| crystal | space group | case | functional | remark | computed band gap [eV] |
|---|---|---|---|---|---|
| LaCuS₂ | No. 156 | (112̄0) surface, 8.1 Å film | HSE12 | - | 2.89 |
| TaNbPdS₆ | No. 8 | - | HSE12s | doubtful | 0.28 |